Calculated properties

Crystal & Space group & Case & Functional & Formation energy [eV] \\
\hline
Al$_{6}$PAs$_{3}$Sb$_{2}$ & Pmm2, No. 25 & neutral vacancy on the aluminum sublattice (site 1 of 6), supercell size: 24 atoms, reference: pure elements & LDA & 3.81 \\